First-principles data

Cu3ScO3 [C2221]
functional: r2SCAN+rVV10
cell volume per atom: 12 Å3/atom